First-principles data

| Formula | System | Method | Remark | Isotropic hyperfine parameter a(⁶⁹Ga) [MHz] | Anisotropic part (A∥ − a_iso)/2 of the ⁶⁹Ga hyperfine interaction [MHz] |
|---|---|---|---|---|---|
| gallium nitride | substitutional F on the N site next to substitutional Fe on the Ga site, charge +2, spin 5/2, about Cs symmetry, nucleus: Ga with 4 N at 1.93 to 1.96 Å, 3.2 Å from the atom with the most spin, mean of 2 alike, the higher in isotropic coupling's size of 2 such | DD-PBE0 on HSE06 geometries | the isotropic part lacks core polarization | 7.87 | 1.41 |